Formula  Symmetry  Theory  Remark  Formation energy referenced to the Pm-3n phases of Cr<sub>3</sub>Ga and Nb<sub>3</sub>Ga [meV/atom]
Nb3Cr3Ga2  R32  RPBE  doubtful: it includes the strain energy of another functional's geometry  58.32